Simulation summary

DFT-r2SCAN predicts that the neutral Se_i defect in Hg3Zn5S5Se3 [P3m1, No. 156] (supercell of 48 atoms) has a largest displacement of a host atom of 1.171 Å.
DFT-r2SCAN gives the neutral He_i defect in Ag9In2Ga [P4/mmm, No. 123] (supercell of 24 atoms) a largest displacement of a host atom of 0.627 Å.
DFT-r2SCAN predicts that the neutral V_Ni defect in Co2NiAl3 [P3m1, No. 156] (supercell of 54 atoms) (remark: doubtful: the cells may differ in a second way, such as a distortion that only some of them made, so their differences needn't come from the stated change) has a largest displacement of a host atom of 0.155 Å.
DFT-PBEsol gives the neutral Hf_i defect in Hf5Ga2C3 [P-1, No. 2] (supercell of 30 atoms) a largest displacement of a host atom of 3.561 Å.
DFT-r2SCAN predicts that the neutral N_i defect in Zr5Sb3P [P6_3/mcm, No. 193] (supercell of 36 atoms) has a largest displacement of a host atom of 0.254 Å.
DFT-r2SCAN gives the neutral H_i defect in CoPd7 [Fm-3m, No. 225] (supercell of 32 atoms) a largest displacement of a host atom of 0.053 Å.
DFT-r2SCAN gives the neutral C_i defect in Pt2NiAgCu8 [P2/m, No. 10] (supercell of 24 atoms) a largest displacement of a host atom of 0.161 Å.
DFT-r2SCAN gives the neutral Cu_i defect in Pb4Sn2Se3Te3 [P1, No. 1] (supercell of 24 atoms) a largest displacement of a host atom of 0.806 Å.
DFT-r2SCAN predicts that the neutral O_i defect in In4GaAlN6 [P3, No. 143] (supercell of 36 atoms) has a largest displacement of a host atom of 0.612 Å.
DFT-r2SCAN gives a neutral Y interstitial in YZnGa5 [P4/mmm] (28-atom cell) a largest displacement of a host atom of 0.889 Å.
DFT-r2SCAN gives the neutral V_Sc defect (site 2 of 3) in Sc4InBiO [P2_1/m, No. 11] (supercell of 28 atoms) a largest displacement of a host atom of 0.276 Å.
DFT-r2SCAN gives a neutral S-on-Nb antisite (13-fold site) in Nb5S2 [P-1] (28-atom cell) a largest displacement of a host atom of 0.476 Å.
DFT-HSE06 gives the neutral O_i defect in Y2CN2O2 [P6_3/mmc, No. 194] (supercell of 42 atoms) a largest displacement of a host atom of 0.890 Å.
DFT-r2SCAN gives the neutral Li_i defect in Ba3Mn2WO9 [P-3m1, No. 164] (supercell of 30 atoms) a largest displacement of a host atom of 0.395 Å.
DFT-r2SCAN predicts that a neutral Pt interstitial in ZrPt5As [P4/mmm] (28-atom cell) has a largest displacement of a host atom of 0.174 Å.
DFT-r2SCAN predicts that the neutral H_i defect in Zr3NbC4 [Cmmm, No. 65] (supercell of 32 atoms) has a largest displacement of a host atom of 0.089 Å.
DFT-r2SCAN gives a neutral V vacancy in Nb7V [I4/mmm] (32-atom cell) a largest displacement of a host atom of 0.069 Å.
DFT-r2SCAN predicts that the neutral Y_i defect in Y4AuAg3 [P4/mmm, No. 123] (supercell of 32 atoms) has a largest displacement of a host atom of 1.348 Å.
DFT-r2SCAN predicts that the neutral Cu_i defect in Mg3Zn4S5Se2 [R3m, No. 160] (supercell of 42 atoms) has a largest displacement of a host atom of 0.326 Å.
DFT-r2SCAN predicts that the neutral Au_i defect in Au2Ni3Sn2 [R-3m, No. 166] (supercell of 28 atoms) has a largest displacement of a host atom of 0.408 Å.
DFT-r2SCAN predicts that the neutral Ge_i defect in GeSi4C2 [Cm, No. 8] (supercell of 42 atoms) has a largest displacement of a host atom of 2.024 Å.
DFT-r2SCAN predicts that the neutral S_i defect in Zr4AsN2S [P-6m2, No. 187] (supercell of 32 atoms) has a largest displacement of a host atom of 0.417 Å.
DFT-r2SCAN predicts that the neutral Ne_i defect in PtSe [P4_2/m, No. 84] (supercell of 32 atoms) has a largest displacement of a host atom of 0.371 Å.
DFT-r2SCAN predicts that a neutral Li interstitial in LiTl2GaF6 [P-3m1] (30-atom cell) has a largest displacement of a host atom of 0.693 Å.
DFT-PBEsol predicts that the neutral Si_i defect in CrSi4P4 [P1, No. 1] (supercell of 36 atoms) has a largest displacement of a host atom of 1.609 Å.
DFT-PBEsol predicts that neutral antisite U on the Zn sublattice in double perovskite Ba2UZnO6 (40-atom cell) has a largest displacement of a host atom of 0.479 Å.
DFT-r2SCAN predicts that the neutral Cu_i defect in Rb2CuF5 [P4/mmm, No. 123] (supercell of 32 atoms) has a largest displacement of a host atom of 0.607 Å.
DFT-PBEsol gives the neutral Li_i defect in Ba6Os2N6O [R-3, No. 148] (supercell of 30 atoms) a largest displacement of a host atom of 0.437 Å.
DFT-PBEsol predicts that the neutral Al_Sc defect in Sc3Co2Al4 [P-6, No. 174] (supercell of 27 atoms) has a largest displacement of a host atom of 0.114 Å.
DFT-HSE06 predicts that a neutral O interstitial in TiSiO4 [P-421m] (48-atom cell) has a largest displacement of a host atom of 0.970 Å.
DFT-r2SCAN predicts that the neutral Ga_i defect in La2Pt3NiGa4 [P-4m2, No. 115] (supercell of 30 atoms) has a largest displacement of a host atom of 1.612 Å.
DFT-r2SCAN predicts that a neutral Al interstitial in Zr12InAl3 [P4/mmm] (32-atom cell) (remark: doubtful: the result may have an error that comes from the set-up or the analysis) has a largest displacement of a host atom of 2.125 Å.